r2SCAN ΔSCF gives a Rh substitutional on Zr in monoclinic zirconia (No. 14) (charge -1, atom: Zr with 7 O at 2.06 to 2.30 Å, 3.6 Å from the defect) (remark: such values missed their lab check, which had only other elements) a binding-energy shift of the Zr 3d photoemission peak from its position in the defect-free material of -0.41 eV, an initial-state contribution to the Zr 3d core-level shift relative to the perfect crystal of -0.36 eV and a screening contribution to the Zr 3d binding-energy shift with respect to the pristine crystal of -0.05 eV.